{"formula": "interstitial C at the asymmetric 48.9° grain boundary (1 -4 0)/(-10 -2 7) (Σ51) in bcc Mo", "case": "site ranked 117 of 123 from the most stable by a learned potential, 0.81 solute atoms per nm²", "xc": "RPBE", "remark": "not checked against measurements", "segregation energy, E_seg = E(segregated) − E(most stable site in bulk Mo) [eV]": -0.07}
{"formula": "Si(001)-(2×1):H with a single P atom directly beneath the reaction site", "case": "reaction Si2H6(g) + H* → SiH3* + SiH4(g) (exchange with a surface group; the molecule's Si atom gives one of its own H atoms to the leaving group, and takes the surface's) at a surface Si atom, 2.36 nm² cell", "xc": "r²SCAN+rVV10", "d(Si–Si) at the TS (bond formed) [Å]": 3.10, "TS bond distance Si-H, shorter of the two bonds formed in the reaction [Å]": 1.57, "distance between Si and H at the transition state, the longer of two bonds the reaction forms [Å]": 2.19, "TS bond length of the Si–Si bond that is cleaved [Å]": 2.59, "TS bond length of the shorter of the two Si–H bonds that are cleaved [Å]": 1.51, "TS bond length of the longer of the two Si–H bonds that are cleaved [Å]": 1.82}
{"formula": "V_Ge near the SiO2/Si0.75Ge0.25(001) interface with Si0.75Ge0.25 coherently strained to Si", "case": "2.1 Å into the Si0.75Ge0.25 from interface 1, at a site bonded to 1 Ge + 3 Si, Fermi level at the VBM of Si0.75Ge0.25, against Ge", "xc": "HISS", "remark": "one site in one model; not converged with the cell's size; not checked against measurements", "ΔHf (q = +2) [eV]": 2.58}
{"formula": "TiSi", "sg": "Pnma", "case": "titanium atoms randomly occupying silicon lattice sites, 3.1 per 100 lattice sites, or 6% of the Si sites", "xc": "DFT (PBEsol)", "RMS atomic displacement from lattice sites [Å]": 0.10, "largest principal strain against the perfect crystal at equal volume (in any cell, uncertain by up to 2 points) [%]": 1.3}
{"formula": "Hf2Si2O5N2 with an amorphous structure", "case": "reaction Si-N + HF → Si-F + H-N of one molecule with one Si-N bond, lowest found in a search over such bonds", "xc": "PBE0-D3(BJ) on r²SCAN+rVV10 geometries", "remark": "the same calculation in r2SCAN+rVV10 missed its lab check on reaction energies; a learned potential made the glass; the search is unsure in glasses with a metal", "energy of reaction from the separated gas molecule and glass, negative when energetically favored [eV]": -2.47}
{"formula": "Os monomer at an A step, the kind with square microfacets, on Os(0001)", "xc": "transition-state theory on r²SCAN+rVV10", "remark": "this method missed its lab check on barriers; the prefactor is assumed, and may be tenfold off", "Γex per path for step descent at 25 °C [s⁻¹]": 0.0011, "Γex per path for step descent at 100 °C [s⁻¹]": 1.5, "Γex per path for step descent at 250 °C [s⁻¹]": 5400, "Γex per path for step descent at 400 °C [s⁻¹]": 510000}
{"formula": "the aqueous cleavage of the Si-O bond of Si(OSiH3)2(NH2)-OSiH3 (a cluster model of silicon oxynitride) by OH⁻", "case": "3 further explicit waters, etchant at 1 mol/L, associative path", "xc": "LC-ωPBE-D3(BJ)/SMD//B3LYP-D4", "remark": "this method missed its lab check", "Gibbs energy change ΔG for forming the prereaction complex from the separated reactants at 25 °C [kJ/mol]": 41.6, "Gibbs free energy change at 25 °C from the separated reactants to transition state 1 (Si-O bond-forming step) [kJ/mol]": 53.9, "ΔG(separated reactants → intermediate adduct) at 25 °C [kJ/mol]": 5.7, "G_rel(TS2) at 25 °C (Si–O bond rupture, isolated reactants = 0) [kJ/mol]": 36.0, "ΔG(separated reactants → product complex) at 25 °C [kJ/mol]": -17.7}
{"formula": "non-crystalline Si3N4 with 4.3 surface NH2 and 4.3 surface NH per square nanometer", "case": "reaction hexyne → C6H10* (in which the surface's Si-N bond parts; hexyne = 3-hexyne), 1.16 nm² cell", "xc": "optB88-vdW//r²SCAN+rVV10", "remark": "not checked against measurements; its edge-sharing tetrahedra may be unusually reactive; one patch of a glass that a learned potential made; the reference surface relaxed to a lower form; the slab has a lower form; the surface rearranged as it relaxed", "reaction energy from the separated reactants to the adsorbed products, with the surface annealed [eV]": -1.80}
{"formula": "gas-phase dissociative ionization e⁻ + NMe2Pr → (CH3)2NCHCH2CH3⁺ + H + 2 e⁻", "case": "parent molecule: N,N-dimethylpropylamine", "xc": "ωB97M-V//ωB97X-D3(BJ)", "thermochemical threshold at 0 K [eV]": 8.89}
{"formula": "the gas-phase dissociative ionization e⁻ + MoCl3(NEt2) → MoCl2(NEt2)⁺ (rearranged) + Cl + 2 e⁻", "xc": "r²SCAN-D4//ωB97X-D3(BJ)", "remark": "not checked against measurements", "thermochemical threshold at 0 K [eV]": 10.94}
{"formula": "organosilicate glass (SiCOH) with two methyl groups to three Si (modelled as Si27C18O45H54)", "case": "one N2 molecule, at one cell's lowest site, centred 2.66 Å from the nearest atom of the undisturbed glass, closest contact N to H 2.67 Å", "xc": "r²SCAN on r²SCAN+rVV10 geometries", "remark": "not checked against measurements; the glass is a bond-switching model", "incorporation energy relative to the isolated gas species (negative if bound) [eV]": 0.02}
{"formula": "amorphous In-Ga-Zn oxide (In:Ga:Zn = 1:3:2)", "case": "O atom (bonded to 2 Ga and 1 Zn; 3.06 Å from the defect) at an O vacancy (charge 0; the missing O was bonded to 3 Ga; nearest metals Ga at 1.4 Å, Ga at 1.7 Å, Ga at 1.9 Å, Zn at 3.5 Å and Zn at 3.5 Å)", "xc": "DFT (r2SCAN)", "remark": "not checked against measurements; a learned potential made the glass; with the core hole its sign may differ", "initial-state contribution to the O 1s binding energy shift from the average over O atoms in the defect-free film [eV]": -0.04, "initial-state chemical shift of the O 1s XPS binding energy from the same atom's defect-free value [eV]": -0.32}
{"formula": "monolayer H-WTe2 on a polar monolayer of α-In2Se3", "case": "2×2 on √3×√3 cells, rotated by 30°, the polar layer strained to fit, the polar layer's dipole away from H-WTe2, which lies on its sixfold side", "xc": "optB86b-vdW", "remark": "not checked against measurements; rough, as the gap is nearly or fully closed", "VBM energy with the top-side vacuum level set to zero [eV]": -4.870, "conduction-band minimum (CBM) measured from the upper-surface vacuum level [eV]": -5.029}
{"formula": "clean Si0.5Ge0.5(001)-(2×1) strained to Si (−2.0%)", "case": "reaction SiH2Cl2(g) → SiHCl2* + H* (dissociative adsorption) at the two atoms of one dimer (bare Ge and bare Ge), 2.36 nm² cell", "xc": "r²SCAN+rVV10", "remark": "one random arrangement of the alloy", "difference in zero-point energy between the transition state and the adsorbed state [eV]": -0.05, "zero-point vibrational contribution to the energy of the activated complex, relative to the separated reactants [eV]": -0.04, "ZPE contribution to the adsorption energy of the precursor state before reaction [eV]": 0.01, "ZPE correction to the reaction energy, separated reactants → product [eV]": 0.00}
{"formula": "asymmetric CSL boundary of fcc Cu with an N interstitial, Σ75, 52.2°, (3 -4 0)/(2 -11 10)", "case": "site ranked 64 of 90 from the most stable by a learned potential, 1.04 solute atoms per nm²", "xc": "PBEsol + Landauer transport", "remark": "the same calculation in r2SCAN missed its lab check on pure metals' clean boundaries", "impurity-induced excess boundary resistance (resistance × area) [fΩ m²]": 0.145, "area-specific resistance [fΩ m²]": 0.340, "⟨R⟩, average electron reflection probability [%]": 28.4, "specific Landauer conductance (per unit area) [×10¹⁵ S/m²]": 0.8365}
{"formula": "O vacancy in amorphous In–Ga–Zn–O with a cation ratio In:Ga:Zn of 2:1:1", "case": "171-atom sample no. 8, Fermi level at the conduction band minimum, against ½O2", "xc": "HSE06 (relaxed in HSE06)", "remark": "a learned potential made the glass; not checked against measurements", "min. E_f over sites (charge state +2) [eV]": 1.73, "min. E_f over sites (charge state 0) [eV]": 2.33}